{"compound": "reaction Ni(dmap)2* → Ni(dmap)* + dmap* on Al/Ni-terminated NiAl(110) precovered with 7.3 CH3 per nm²", "system": "1.64 nm² cell, dmap: 1-dimethylamino-2-propoxide", "method": "harmonic transition-state theory on optB88-vdW//rev-vdW-DF2", "remark": "the same calculation in rev-vdW-DF2 missed its lab check on clean surfaces' barriers; only an estimate, as no saddle converged; may be too fast, as any rise to the separated fragments isn't counted; DFT didn't follow the whole path", "log10(kf/s⁻¹) at 200 °C": -9.0, "log10(kf/s⁻¹) at 300 °C": -5.2, "log10(kf/s⁻¹) at 400 °C": -2.6, "log10 γ (reaction probability per gas-phase collision with the surface, no blocking by the layer, 300 °C)": -14.3}
{"compound": "decomposition of surface-bound CH₃CH(CH₃)OH to surface-bound CH₃CH(CH₃)O and H on Ru(0001) with 2.0 coadsorbed CH₂CHCHCH₂ per nm²", "system": "A = 1.02 nm²", "method": "rev-vdW-DF2", "remark": "this method missed its lab check on clean surfaces' barriers; any barrier to entering the layer is left out", "ETS − E(gas-phase reactant) [eV]": -0.19}
{"compound": "Se vacancy near the interface of amorphous Al₂O₃ on monolayer WSe₂", "system": "distance 1.6 Å from interface 1 into the WSe₂ monolayer, site bonded to 3 W atoms", "method": "HSE06+D3(BJ)", "remark": "one site in one model; this method missed its lab check", "isotropic 183W hyperfine splitting constant of the atom bearing the most spin density, in the -1 charge state [MHz]": -18.1}
{"compound": "Ta₂O₅ (amorphous, 4.7 surface OH per nm²)", "system": "C atom (in C6H15O3Ti; bonded to 3 H and C; one of 4 alike) of the adsorbed product of the step O-Ti(OiPr)3* + H2O → O-Ti(OH)(OiPr)2* + iPrOH (earlier: Ti(OiPr)4 binds at O-H and loses OiPr as iPrOH), θ = 0.79 nm⁻²", "method": "r2SCAN+rVV10", "remark": "one small patch, and a learned potential made the glass; the surface is metastable, as it has a lower form; the product may have lower forms", "C–H bond length [Å]": 1.09, "C-C bond distance [Å]": 1.52, "vertical distance above the highest heavy atom of the adsorbate-free surface [Å]": 1.3}
{"compound": "diamond(111):H, one H on each outermost C", "system": "etch step (*C)2CH2 + H(g) → (*C)CH3 + *C• (H• breaking the C-C back bond; once the site has reacted with 1 H2), cell area 0.88 nm²", "method": "r2SCAN+rVV10", "remark": "this method missed its lab check on barriers; semilocal DFT tends to lower or remove radicals' barriers", "activation energy from the adsorbed state [eV]": 0.99, "TS energy relative to separated reactants [eV]": 0.84, "overall energy barrier (largest energy rise from any state to any later state) [eV]": 0.99}
{"compound": "aqueous cleavage of the Si-O bond of SiH(SiH3)2-OH (a cluster model of silicon) by water (helped by H3PO4)", "system": "associative attack at 1 molar etchant, with 3 more water molecules included explicitly", "method": "r2SCAN-D4/SMD//B3LYP-D4", "remark": "this method missed its lab check; the change with temperature is unreliable", "base-10 logarithm of the per-bond Eyring rate in s⁻¹ at 80 °C and an etchant concentration of 1 mol L⁻¹": 1.8, "base-10 logarithm of the per-bond Eyring rate in s⁻¹ at 160 °C and an etchant concentration of 1 mol L⁻¹": 2.0}
{"compound": "HCHO* dissociation to CH₂* and O* on the Ir(111) surface at a Cp precoverage of 1.9 nm⁻²", "system": "A = 1.61 nm²", "method": "rev-vdW-DF2", "remark": "this method missed its lab check on clean surfaces' barriers; the layer has a lower arrangement that the search missed; any barrier to entering the layer is left out", "ETS − E(gas-phase reactant) [eV]": 0.00}
{"compound": "gas-phase ligand exchange between WHBr₄ and AlH₃ to form WH₂Br₃ and AlH₂Br", "method": "PW6B95-D3(BJ)//ωB97X-D3(BJ)", "remark": "not checked against measurements; strong spin-orbit coupling is left out", "enthalpy of reaction at 298 K [kJ mol⁻¹]": -71.5}
{"compound": "MgO", "system": "Hg replacing Mg, charge +2, spin 1, about Oh symmetry, nucleus: O with 5 Mg at 2.13 to 2.16 Å and 1 Hg at 2.15 Å, 2.15 Å from the atom with the most spin, mean of 6 alike", "method": "r2SCAN on HSE06 geometries", "oxygen-17 quadrupole coupling constant (QCC) [MHz]": -6.78, "Voronoi spin population of the atom [electrons]": 0.228}
{"compound": "(-111) facet of monoclinic HfO₂ hydroxylated to 2.3 terminal and 2.3 bridging OH sites per nm²", "system": "band of the Hf-O stretch of OH bonded to Hf (3 modes per cell), simulation cell of 1.3 nm²", "method": "DFT-PBEsol", "remark": "such values missed their lab check in r2SCAN+rVV10", "harmonic band position averaged over modes with intensities as weights [cm⁻¹]": 512}
{"compound": "gaseous MgCl(NEtMe)", "system": "name: chloro(ethylmethylamido)magnesium", "method": "ωB97X-D3(BJ)", "Hirshfeld charge on Mg [e]": 0.63, "Hirshfeld charge on Cl [e]": -0.38, "NMeEt ligand charge (Hirshfeld) [e]": -0.25}
{"compound": "cubic PtAl₂", "space_group": "Fm-3m", "system": "Oᵢ diffusion", "method": "RPBE on rescaled r2SCAN geometries", "remark": "not checked against measurements; the lowest interstitial has a host atom off its site, which may take a high barrier to reach; in the undisturbed crystal it would dissolve less, bind to vacancies more strongly and perhaps move faster; reaching this path from the most stable site may cost more", "classical energy barrier to three-dimensional migration (no ZPE) [eV]": 0.67, "ZPE-corrected 3D migration barrier (ZPE from r2SCAN) [eV]": 0.66}
{"compound": "amorphous In-Ga-Zn-O (In:Ga:Zn = 1:3:6)", "system": "O atom (bonded to 1 In, 1 Ga and 2 Zn; 3.92 Å from the defect) at interstitial H (charge +1; as a hydroxyl; nearest metals Zn at 2.3 Å, Zn at 2.4 Å, Zn at 2.5 Å, Zn at 2.6 Å and In at 2.8 Å)", "method": "LAK on r2SCAN geometries", "remark": "such values missed their lab check; a learned potential made the glass; includes a lasting rearrangement of the glass", "electric quadrupole coupling constant C_Q of the O-17 nucleus [MHz]": -2.27}
{"compound": "AlN(10-10), with one NH2 on each top Al and one H on each top N", "system": "those unreacted N-H bonds that were held in place (3 per cell) around the step N-H* + N-Hf(NH2)3* → (N)2Hf(NH2)2* + NH3 (earlier: HfCl4 binds at N-H and loses Cl as HCl, then NH3 replaces the grafted group's Cl with NH2, releasing HCl (three times)), 0.9 nm² cell", "method": "finite-field PBEsol", "remark": "not checked against measurements; another conformer than in r2SCAN+rVV10; the product may have lower forms; each bond is taken as a local mode", "post-reaction IR intensity summed over their stretching modes, with the field perpendicular to the surface [km/mol]": 50}
{"compound": "initially bare monoclinic WO₃ (001) surface at a HBr coverage of 5.5 nm⁻²", "system": "cell area 1.08 nm²", "method": "RPBE//r2SCAN+rVV10", "vacuum level offset between the modified and unmodified surfaces (modified minus unmodified), referenced to the bulk-like region of the slab [eV]": -0.22}
{"compound": "H-covered Si(110) with one adatom bound to each topmost Si", "system": "etch step (*Si)(*SiH)Si(OH)2 + HF(g) → (*SiH)SiF(OH)2 + *SiH (HF breaking the Si-Si back bond; once the site has reacted with 1 H2O), in-plane cell area of 1.25 nm²", "method": "r2SCAN+rVV10", "Si-F distance at the transition state (a bond that the reaction forms) [Å]": 2.19, "Si-H distance at the transition state (a bond that the reaction forms) [Å]": 2.12, "fluorine–hydrogen separation in the transition state for the bond that breaks [Å]": 0.99, "scissile Si–Si bond length in the transition-state geometry [Å]": 3.13}